Simulation summary

With r2SCANh, we obtain for O48PdTa16Zn7 in Cmmm, no. 65 a net magnetization of 0.0 μ_B/atom. With r2SCAN+rVV10, we obtain for AlCd7Cu16MoSe8Sn7Te24 in Cm, no. 8 a cell volume per atom of 28 A^3/atom. Calculations on GaMo5 in P-3m1, no. 164 with r²SCAN yield a net magnetization of 0.0 μ_B/atom. With r2SCAN+rVV10, we obtain for BrLa3O2OsSbSi in P4/nmm, no. 129 a mass per unit volume of 7.44 g/cm^3, a formation energy ΔE_cp relative to the most competing phases of 14 meV per atom, an energy of cohesion of 6.32 eV per atom and a D(E_F) of 0.25 per eV per atom. Calculations on CaO3Zr in R3c, no. 161 with G₀W₀@r2SCAN (with r2SCAN's spin-orbit coupling added) yield a calculated direct bandgap E_g,dir (G0W0 with SOC) of 6.79 eV and a lowest direct bandgap relative to the fundamental bandgap (one-shot GW with spin-orbit interaction) of 0.10 eV. Calculations on AsGe in R3m, no. 160 with rev-vdW-DF2 yield a net magnetization of 0.0 μ_B/atom. With r²SCAN, we obtain for the (011) surface of MgAl6SiP8 in Pm an E_surf of 0.9 J/m². With r²SCAN, we obtain for Li4MgO3 in R-3m a formation energy from the elements of -2.2 eV per atom.